Computed values

Crystal & Symmetry & System & Functional & Remark & Result \\
\hline
the product complex of the gas-phase ligand exchange Ir(MeCp)(cod) + Al(CH3)3 → Ir(CH3)(cod) + Al(MeCp)(CH3)2 & - & singlet; cod: 1,5-cyclooctadiene & r2SCAN-D4//ωB97X-D3(BJ) & not checked against measurements & enthalpy at 298 K relative to the separated reactants -12.4 kJ/mol \\
amorphous SiO2 with one OH group to six Si (modelled as Si36O75H6) & - & reaction Si-O + H2O → Si-OH + H-O of one molecule with one Si-O bond, at one 1.62 Å bond picked for a low product, with the attacked Si bonded to 4 O, and the leaving O to 2 Si at an angle of 152° to the bond, with the molecule beside it, before it reacts & r2SCAN+rVV10 & the glass is a bond-switching model & Bader charge of the attacked Si 3.27 e; Bader charge of the leaving O -1.64 e; Bader charge of the molecule's O -1.26 e; Bader charge of the transferred H 0.64 e \\
aqueous equilibrium [Sc(H2O)7]³⁺ + Cl⁻ ⇌ [ScCl(H2O)7]²⁺ & - & - & ωB97M-V/SMD//B3LYP-D4 with no outer waters & this method missed its lab check; the method's mean absolute error on like measurements is 8.1 log units & log10 of the binding constant at 25 °C 6.4; standard Gibbs energy of reaction at 25 °C -36.6 kJ/mol \\
the gas-phase dissociative ionization e⁻ + Mg(OH)(OtBu) → Mg(OtBu)⁺ (rearranged) + OH + 2 e⁻ & - & - & B2GP-PLYP-D3(BJ)//ωB97X-D3(BJ) & not checked against measurements & thermochemical threshold energy at 0 K 11.72 eV \\
gas-phase reaction SiH2(NMe2)2 → Si(NMe2)2 + H2 & - & - & PBE0-D3(BJ) & - & magnitude of the transition state's imaginary frequency 1255 cm-1; shortest Si-H distance in the transition state (breaking bond) 1.519 Å; longest Si-H distance in the transition state (breaking bond) 1.740 Å; H-H distance in the transition state (forming bond) 1.137 Å \\
Nb_Hf in free-standing monolayer 1T-HfS$_2$ & - & - & HSE06 & not checked against measurements & formation energy when neutral (from bcc Nb and hcp Hf) 2.37 eV \\
(010) 180° domain wall in orthorhombic Pca21 ZrO$_2$ & - & with the tetragonal pattern reversed and the polar layers shifted by half a cell, at +2% biaxial strain across the polar axis & r²SCAN & not checked against measurements; the cell's two walls may interact & wall energy 249.7 mJ/m²; barrier for the whole wall to move one step (with oxygen staying in its cation tetrahedron) 274.8 mJ/m² \\
iridium(IV) oxide & P4$_2$/mnm, no. 136 & fluorine trapped by the oxygen vacancy, F coordinated by 3 Ir and 1 O & r²SCAN & - & shortest F-Ir distance 2.06 Å; shortest F-O distance 2.48 Å; distance of F from the nearest ideal O site (a vacated one) 0.03 Å \\
Zr-N bond breaking at the oxidized surface of zirconium nitride (modeled by the cluster Zr(OH)$_3$-NHZr(OH)$_3$) by an aqueous F⁻ etchant & - & microsolvated by 3 extra waters, 1 mol/L etchant, metal binds the entering ligand first & LC-ωPBE-D3(BJ)/SMD//B3LYP-D4 & this method missed its lab check; the metal has fewer neighbors than in many solids, so may react far more easily than its film; the metal may hold too few waters; ωB97M-V's barriers on metals are below measured ones; forms with a further bridge, which can be much lower, were left out & Gibbs energy barrier at 25 °C (largest rise from the reactants or any minimum reached first) 60.3 kJ/mol; log10 of the Eyring rate per bond in s⁻¹ (25 °C, 1 mol/L of etchant) 2.2 \\
bare Mo(110) & - & tetrakis(dimethylamido)molybdenum adsorbed, 1.12 nm² cell & rev-vdW-DF2//r2SCAN+rVV10 & this method missed its lab check on desorption; the adsorbed molecule has a nearly broken bond & molecular adsorption energy (negative if bound) -3.89 eV \\
non-crystalline Ga-Zn oxide of metal composition Ga:Zn = 5:1 & - & Ga atom (bonded to 5 O; 3.97 Å from the defect) at an O vacancy (charge 0; the missing O was bonded to 2 Ga and 2 Zn; nearest metals Ga at 1.5 Å, Ga at 1.7 Å, Zn at 2.5 Å, Zn at 2.6 Å and Ga at 3.3 Å) & r²SCAN & such values missed their lab check; a learned potential made the glass & quadrupole coupling C_Q of ⁷¹Ga 10.5 MHz; field-gradient asymmetry η 0.28 \\
amorphous Al2O3 with 7.2 OH per nm² & - & reaction O-H* + MoO2Cl2 → O-MoO2Cl* + HCl at a full inhibitor layer of methanesulfonic acid (bound by MeSO3H + OH* → CH3SO3* + H2O; 3.6 per nm²), less one molecule per cell,, 1.11 nm² cell & optB88-vdW//r2SCAN+rVV10 & not checked against measurements; one patch of a glass that a learned potential made; the slab has a lower form & transition-state energy (relative to the separated reactants) -0.02 eV; activation barrier (from the adsorbed state) 1.27 eV; reaction energy (from the separated reactants to the separated products) -0.18 eV \\
a-InGaZnO$_4$ (cooling rate 270 K/ps) & - & Zn atom (bonded to 5 O; 3.80 Å from the defect) at an O vacancy holding two H (charge 0; as two H on metals; the missing O was bonded to 2 In and 2 Ga; nearest metals Ga at 1.8 Å, In at 2.1 Å, Ga at 2.4 Å, In at 2.5 Å and In at 3.6 Å) & r²SCAN & not checked against measurements; a learned potential made the glass; with the core hole its sign may differ & initial-state Zn 1s binding-energy shift (relative to its element's mean in the defect-free film) 0.11 eV; initial-state Zn 1s binding-energy shift (relative to the same atom without the defect) 0.22 eV \\
elemental rhodium & Fm$\bar{3}$m, no. 225 & freestanding (100) thin film (t = 1.14 nm), 6 layers of atoms, upper face decorated with ordered hydrogen adatoms at an areal density of 6.9 nm⁻² & PBEsol on rescaled r2SCAN geometries & this method missed its lab check on elements' work functions & work function (mean of the top and bottom faces) 5.34 eV \\
ZB indium monophosphide & - & point defect H$_{P}$, 1×10²⁰ cm⁻³ neutral defects, hydrogen relaxed off-site into a vacancy–interstitial-like configuration & HSE06 (partly with r2SCAN force constants) + T-matrix and Boltzmann transport & the same calculation in r2SCAN missed its lab check & lattice thermal conductivity at 300 K (with only the defect's mass change) 63.6 W/(m K); lattice thermal conductivity at 300 K (with only the defect's force-constant change) 18.0 W/(m K) \\
Cl_O in amorphous Ga-Zn oxide (Ga:Zn = 2:1) & - & O site, originally CN = 4 with r(O–Ga) = 1.85, 2.03 Å and r(O–Zn) = 2.12, 2.15 Å, E$_C$ − E$_F$ = 0, w.r.t. ½Cl$_2$ and ½O$_2$ & r²SCAN & a learned potential made the glass; not checked against measurements; one site in one model & formation energy (charge +1) 1.61 eV \\
third intermediate in the aqueous cleavage of the Si-O bond of Si(CH3)(OH)2-OH (a cluster model of a low-k organosilicate) by HF2⁻ & - & 3 further explicit waters, etchant at 1 mol/L, associative path; at this point: adduct & B3LYP-D4/C-PCM & - & Si-O distance (bond to the leaving group) 2.056 Å; Si-F distance (new bond) 1.709 Å; angle between the new bond and the bond to the leaving group 174 degrees \\
tetragonal (P42/nmc) HfO2 with Te on 6.25% of the cation sites & - & stress-free, one quasi-random Hf30Te2O64 cell & r²SCAN & not checked against measurements; the tetragonal cell is distorted, and is tetragonal only on average & theoretical band gap (counting any defect levels) 4.14 eV \\
CCHCHCCHCC* → CHCHC* + CCHCC* on Ru(10$\bar{1}$5) & - & - & r2SCAN+rVV10//rev-vdW-DF2 & not checked against measurements & reaction energy (each species adsorbed separately) 0.07 eV \\
reaction POF$_2$(g) + e⁻ → POF⁺(g) + F⁻(g) + e⁻ & - & - & PBE0-D3(BJ)//ωB97X-D3(BJ) & not checked against measurements & thermochemical threshold energy at 0 K 11.88 eV \\
exit-channel complex of the gas-phase WCl$_5$ + SiCl$_3$ → WCl$_4$ + SiCl$_4$ abstraction & - & triplet state & PBE0-D3(BJ)//ωB97X-D3(BJ) & not checked against measurements; strong spin-orbit coupling is left out & enthalpy at 298 K relative to the separated reactants -200.7 kJ/mol \\
monoclinic hafnium(IV) oxide & - & point defect B$_{Hf}$, charge -1, C1 symmetry, local vibrational mode: the highest of 3 & r²SCAN & its lab check passed, but had no case like this & harmonic wavenumber 1289 cm-1; harmonic wavenumber (¹⁰B in place of ¹¹B at the defect's B) 1336 cm-1; harmonic wavenumber (¹⁸O in place of ¹⁶O at an O 1.36 Å from the defect's B) 1277 cm-1 \\
α-cristobalite SiO2(101) with 4.9 single silanols per nm² & - & O atom (in a molecule with no bond to the surface; bonded to H and P; donating an H bond to O; one of 2 alike) of intact adsorbed BuPO3H2, coverage 0.61 per nm² & HSE06 ΔSCF on r2SCAN+rVV10 geometries & its lab check passed, but had no case like this & core-level O 1s binding energy (from the vacuum level of the adsorbate-free surface, calibrated to one measured line) 538.67 eV; core-level O 1s binding-energy shift (relative to the substrate's own line) 0.72 eV \\
gas-phase reaction TiCl(NH2)3 → TiCl(NH2)2 + NH2 & - & - & a collision-limit estimate on PBE0-D3(BJ) & not checked against measurements & log10 of an upper bound on the high-pressure rate constant in s⁻¹ (200 °C) -18.5; log10 of an upper bound on the high-pressure rate constant in s⁻¹ (300 °C) -12.1; log10 of an upper bound on the high-pressure rate constant in s⁻¹ (400 °C) -7.5 \\
AlI adsorbed on Al-terminated θ-CuAl2(001) & - & - & r2SCAN+rVV10//rev-vdW-DF2 & the same calculation in rev-vdW-DF2 missed its lab check on binding energies & harmonic free energy of adsorption at 10 Pa (200 °C) -1.01 eV; harmonic free energy of adsorption at 10 Pa (300 °C) -0.76 eV; harmonic free energy of adsorption at 10 Pa (400 °C) -0.52 eV \\
Cu(110) slab, initially bare, with Br surface coverage of 1.4 atoms per square nanometre & - & cell area 0.72 nm² & r2SCAN+rVV10 & from a provisional projection & mean ICOHP of the intact back bonds to Cu before the modification (surface Cu bonded to 1 Br of the added atoms) -0.93 eV; mean ICOHP of the intact back bonds to Cu after the modification (surface Cu bonded to 1 Br of the added atoms) -0.85 eV \\
gas-phase reaction Si(nPr)F3 → SiHF3 + propene & - & - & r2SCAN-D4//PBE0-D3(BJ) & not checked against measurements & reaction enthalpy at 298 K 137.6 kJ/mol \\
gaseous TiF(NH2) & - & name: amidofluorotitanium & B2GP-PLYP-D3(BJ)//ωB97X-D3(BJ) & not checked against measurements & vertical ionization energy 7.18 eV; adiabatic ionization energy 7.02 eV \\
non-crystalline In–Ga–Zn oxide with [In]:[Ga]:[Zn] = 4:1:1 & - & O atom (bonded to 2 In, 1 Ga and 1 Zn; 3.74 Å from the defect) at interstitial H (charge +1; as a hydroxyl; nearest metals In at 2.6 Å, Zn at 2.6 Å, In at 2.7 Å, In at 2.8 Å and Ga at 3.2 Å) & LAK on r2SCAN geometries & such values missed their lab check; a learned potential made the glass & quadrupole coupling C_Q of ¹⁷O 1.85 MHz \\
reaction Ni(dmap)* → Ni(CH3N(CH3)CH2C(CH3)O)* + H* on Si-terminated NiSi2(111) & - & dmap: 1-dimethylamino-2-propoxide & harmonic transition-state theory on RPBE//rev-vdW-DF2 & the barrier may be too low, as DFT didn't follow the whole path & log10 of the forward rate constant in s⁻¹ (200 °C) -1.2; log10 of the forward rate constant in s⁻¹ (300 °C) 1.3; log10 of the forward rate constant in s⁻¹ (400 °C) 3.2; log10 of the backward rate constant in s⁻¹ (300 °C, per site at unit coverages) 7.6 \\
SiH$_2$Cl$_2$ on the Si-terminated C49-TiSi$_2$(021) surface (a < c < b) & - & - & r2SCAN+rVV10//rev-vdW-DF2 & the same calculation in rev-vdW-DF2 missed its lab check on binding energies; some starts fell apart, so it may be short-lived & harmonic free energy of adsorption at 10 Pa (200 °C) 0.82 eV; harmonic free energy of adsorption at 10 Pa (300 °C) 1.05 eV; harmonic free energy of adsorption at 10 Pa (400 °C) 1.27 eV \\
In and Gd co-doped wurtzite AlN (4.17% and 4.17% of cation sites, respectively) & - & relaxed lattice parameters and positions (zero stress), one Al$_{44}$In$_2$Gd$_2$N$_{48}$ SQS, no configurational averaging & r2SCAN+rVV10 & this method missed its lab check & optical permittivity perpendicular to c 4.46; optical permittivity along c 4.63 \\